* a parallel bilayer of GaSe in AbbA BccB stacking, under a vertical pressure of 4 GPa, sites lettered from the bottom, anions in capitals: r2SCAN+rVV10 (remark: not checked against measurements) valence band maximum relative to the vacuum above (at 0.14 of the way from Γ to K) -5.483 eV, share of the valence band maximum on layer 1 from the bottom 49 %, share of the valence band maximum on layer 2 from the bottom 51 %, conduction band minimum relative to the vacuum above (at Γ) -3.699 eV, share of the conduction band minimum on layer 1 from the bottom 50 %, share of the conduction band minimum on layer 2 from the bottom 50 %
* m-hafnium dioxide, Ca–Ta defect pair (Ca_Hf–Ta_Hf), charge -2, spin 1/2, about C1 symmetry, nucleus: Ca with 7 O at 2.21 to 2.42 Å, part of the defect, 3.28 Å from the atom with the most spin: DD-PBE0 on HSE06 geometries quadrupole coupling eQVzz/h of ⁴³Ca -1.54 MHz, net spin on the atom (in its Voronoi cell) 0.001 electrons
* gaseous TiCl4(OH2), name: aquatetrachlorotitanium: ωB97M-V//ωB97X-D3(BJ) (remark: not checked against measurements; unsure, as CCSD(T) disagrees) adiabatic electron affinity 3.10 eV
* chd* → cyclo[CH2CHCHCHCHCH]* + H* on Ir(111) with 5.8 CO nm⁻² preadsorbed, 1.03 nm² cell, chd: 1,3-cyclohexadiene: harmonic transition-state theory on r2SCAN+rVV10//rev-vdW-DF2 (remark: the same calculation in rev-vdW-DF2 missed its lab check on clean surfaces' barriers; the layer rearranges into a higher form than its reference, and a lower one may exist; any barrier to entering the layer is left out; may be too fast, as any rise to the separated fragments isn't counted) log10 of the reaction probability per collision from the gas (300 °C, if the layer doesn't block it) 0.0
* clean CoSi2(111) (Si-Co-Si trilayer at the surface) after uptake of 0.9 I/nm², removal of one surface atom as Co(g), 1.10 nm² cell: r2SCAN+rVV10 (remark: not checked against measurements; an upper bound) removal energy (at the easiest site found, with any ligands taken from the surface) 6.07 eV
* the reaction Rh(acac)(cod)* + H* → Rh(cod)* + Hacac* on Rh(100), Hacac: acetylacetone (enol), acac: acetylacetonate, cod: 1,5-cyclooctadiene: r2SCAN+rVV10//rev-vdW-DF2 (remark: this method puts whole depositions too far uphill) reaction energy (each species adsorbed separately) -0.14 eV
* sapphire (aluminium oxide), C–Ge defect pair (C_Al–Ge_Al), in its lowest form at each charge: DFT-HSE06 (remark: not checked against measurements) transition level above valence band (+1/0) 4.75 eV, pressure coefficient of the transition level's height above the valence band (+1/0) 6 meV/GPa, pressure coefficient of the transition level's depth below the conduction band (+1/0) 45 meV/GPa
* reaction of aqueous Ag(C3H4N2)(OH) with C3H3N2⁻ to form Ag(C3H3N2)2⁻ and H2O, ligand, in any protonation state: imidazole: r2SCAN-D4/SMD//B3LYP-D4 with 12 explicit outer waters (remark: the same calculation in ωB97M-V/SMD missed its lab check; the method's mean absolute error on like measurements is 2.9 log units) log10 of the binding constant at 25 °C 4.6
* Mg_Al defect near the interface between amorphous Al2O3 and the amorphous InGaZnO4 beneath it, 0.5 Å into the amorphous Al2O3 from interface 2, at a site bonded to 4 O: TASK (remark: one site in one model; the glass itself may hold the carrier; involves a charge at which the stack's own anions bond to each other; the same calculation in HSE06 missed its lab check) transition level above valence band of amorphous InGaZnO4 (+1/-1) 0.15 eV
* zirconium(IV) carbide (ZrC) (No. 225), Mn diffusion via vacancies, on Zr's site, paired with a vacancy of Zr: RPBE on r2SCAN geometries (remark: not checked against measurements; a lower path may be missing; activation energies built on it missed their lab check) migration barrier (in all three dimensions) 4.55 eV, top of the highest hop in which the guest moves (above the lowest guest-vacancy pair) 4.34 eV
* β-Si3N4(0001) with 6.0 surface NH2 and 6.0 surface NH species per square nanometre, reaction N-H* + NiCp2 → N-Ni(C5H5)* + CpH (first ligand exchange), 1.50 nm² cell: HSE06-D3(BJ)//r2SCAN+rVV10 (remark: not checked against measurements; a second program differs on some of this step's energies) reaction energy (from the separated reactants to the separated products) 0.84 eV, reaction energy (from the separated reactants to the adsorbed products, before desorption) 0.43 eV, desorption energy of the gaseous product 0.41 eV
* boron nitride (BN) (No. 216), Mg–Mg defect pair (Mg_B–Mg_B), in its lowest form at each charge: DFT-HSE06 (remark: the pair may not be bound; not checked against measurements) transition level above valence band (-1/-2) 1.88 eV, pressure coefficient of the transition level's height above the valence band (-1/-2) 4 meV/GPa, pressure coefficient of the transition level's depth below the conduction band (-1/-2) -1 meV/GPa
* amorphous In-Zn oxide (In:Zn = 5:1), O atom (bonded to 3 In and 1 Zn; 2.85 Å from the defect) at an O vacancy holding one H (charge +1; as H on metal; the missing O was bonded to 2 In and 1 Zn; nearest metals Zn at 1.9 Å, In at 2.2 Å, In at 2.5 Å, Zn at 3.2 Å and In at 3.2 Å): LAK on r2SCAN geometries (remark: such values missed their lab check; a learned potential made the glass) quadrupole coupling C_Q of ¹⁷O 1.40 MHz
* Ga7AlAs8 (F-43m), Ta on Al's site, an ordered alloy: r2SCAN with HSE06 band edges (remark: spin-orbit coupling matters here, and is left out; less sure for a partly filled d or f shell) transition level above valence band (+1/0) 0.60 eV, transition level below conduction band (+1/0) 0.89 eV
* ferroelectric lithium metatantalate (No. 161), Pt in an interstitial position: r2SCAN with HSE06 band edges (remark: a lower state may be missing; spin-orbit coupling matters here, and is left out; less sure for a partly filled d or f shell; the host's gap is unsure) transition level above valence band (0/-2) 4.75 eV, transition level below conduction band (0/-2) 0.69 eV
* amorphous W50Si20N30 with one W atom replaced by Ta, mean over sites: DFT-r2SCAN (remark: a learned potential made the glass) Bader charge of Ta 1.53 e, Bader volume of Ta 12.9 Å³, magnetic moment of Ta 0 μB, distance from Ta to its nearest atom 2.03 Å
* (001)-(2×1) surface of Ge, clean away from the reaction site, reaction Ga(CH3)2* → GaCH3* + CH3* (decomposition of an adsorbed fragment; the group's CH3 moves to a surface Ge atom that is three or more bonds from its site, and its Ga atom bonds to a surface Ge atom that is two bonds from its site) at the two atoms of one dimer (Ge-Ga(CH3)2 and Ge-CH3), 2.56 nm² cell: r2SCAN+rVV10 zero-point correction to the activation barrier -0.01 eV, zero-point correction to the reaction energy 0.04 eV
* α-cristobalite SiO2(101) with 4.9 single silanols per nm², band of the bend of CH bonded to two C and Hf (mixed with the C-C stretch of CH bonded to two C and Hf; the 4th highest in wavenumber of 6 such; 4 modes per cell) at the reacting site before the step O-Hf(C5H5)2Cl* + H2O → O-Hf(C5H5)2(OH)* + HCl (earlier: HfCp2Cl2 binds at O-H and loses Cl as HCl), 1.6 nm² cell: rev-vdW-DF2 (remark: such values missed their lab check in r2SCAN+rVV10) harmonic wavenumber (intensity-weighted mean) 1011 cm-1
* TaF5 adsorbed on Al-terminated Al3Ta(110) precovered with 17.9 Ta per nm², 1.4 nm² cell: rev-vdW-DF2 (remark: an adsorbed state may be short-lived; it may split as it lands) net Bader charge on the adsorbate -2.06 e, work function change on adsorption 0.11 eV, highest harmonic wavenumber of the adsorbate 431 cm-1
* aqueous-phase Si–C bond cleavage by H2O in Si(OH)3-CH2SiH3 (SiC or SiCO cluster model), 6 further explicit waters, in pure water, associative path: PBE0-D3(BJ)/SMD//B3LYP-D4 (remark: this method missed its lab check) Gibbs energy barrier at 25 °C (largest rise from the reactants or any minimum reached first) 166.2 kJ/mol, log10 of the Eyring rate per bond in s⁻¹ (25 °C, in pure water) -16.3
* wurtzite GaN co-doped with Sr (8.33% of cation sites) and Hf (8.33% of cation sites), stress-free, one quasi-random Ga40Sr4Hf4N48 cell: r2SCAN+rVV10 (remark: not checked against measurements) electromechanical coupling kt² 2.5 %
* reaction Ti(CH3)2Cp2* → Ti(CH3)2(Cp)* + (Cp)* on Si-terminated C54-TiSi2(111) precovered with 2.8 (Cp) per nm², 1.82 nm² cell: harmonic transition-state theory on RPBE//rev-vdW-DF2 (remark: may be too fast, as any rise to the separated fragments isn't counted) log10 of the reaction probability per collision from the gas (300 °C, if the layer doesn't block it) -37.0
* GaN(0001), with three Cl for every four top Ga atoms, one impact of a neutral 15 eV Ar atom, incident along the normal, on a line that passes 1.42 Å from Cl 1.8 Å above the top and 0.16 Å from Ga 0.1 Å below the top, slab at 0 K, at the moment of the greatest force on the projectile: r2SCAN molecular dynamics (remark: one trajectory, not a mean) force on the projectile 11.4 eV/Å, distance from the projectile to the nearest Cl atom 2.04 Å, depth of the projectile (below the host's highest atom, negative above it) -2.93 Å, kinetic energy of the projectile 8.54 eV
* amorphous multicomponent oxide with In, Ga and Zn cations in a mole ratio of 1:2:1, Zn atom (bonded to 4 O; 3.77 Å from the defect) at interstitial H (charge -1; as H on metal; nearest metals In at 1.7 Å, Ga at 1.8 Å, Ga at 2.5 Å, Zn at 3.1 Å and Ga at 3.4 Å): DFT-r2SCAN (remark: such values missed their lab check; a learned potential made the glass; usually not the lowest form at this charge; includes a lasting rearrangement of the glass) quadrupole coupling C_Q of ⁶⁷Zn 25.2 MHz, field-gradient asymmetry η 0.58